hydroxylated alpha-Al2O3 (0001) carrying 15.3 × 10¹⁴ bridging OH/cm², band of the scissor of CH2 bonded to C and Si (one mode per cell) at the reacting site after the step O-H* + Si(nPr)Cl3 → O-Si(nPr)Cl2* + HCl, 1.4 nm² cell; rev-vdW-DF2 (remark: not checked against measurements; the product may have lower forms); per-cell infrared absorption intensity for light polarized normal to the surface: 1.2 km/mol
β-Si3N4(0001) with 6.0 NH2 and 6.0 NH per nm², band of the scissor of NH2 bonded to Si (one mode per cell) at the reacting site after the step N-HfCl2(NH2)* + NH3 → N-HfCl(NH2)2* + HCl (earlier: HfCl4 binds at N-H and loses Cl as HCl, then NH3 replaces the grafted group's Cl with NH2, releasing HCl), 1.5 nm² cell; rev-vdW-DF2 (remark: not checked against measurements; the product may have lower forms); per-cell infrared absorption intensity for light polarized normal to the surface: 19 km/mol
SiO2(101) (α-cristobalite, 4.9 single silanols/nm²), band of the bend of OH bonded to Si (the higher in wavenumber of 2 such; one mode per cell) at the reacting site before the step O-Hf(C5H5)2Cl* + H2O → O-Hf(C5H5)2(OH)* + HCl (earlier: HfCp2Cl2 binds at O-H and loses Cl as HCl), 1.6 nm² cell; DFT-PBEsol (remark: not checked against measurements); per-cell infrared absorption intensity for light polarized normal to the surface: 10 km/mol
uncovered (0001) face of ruthenium, band of the symmetric Ru-C stretch of CH3 bonded to three Ru (one mode per cell) at the reacting site before the step Me* → CH2* + H* (earlier: Me is adsorbed alone), 1.0 nm² cell; DFT-PBEsol (remark: not checked against measurements); per-cell infrared absorption intensity for light polarized normal to the surface: 0.0 km/mol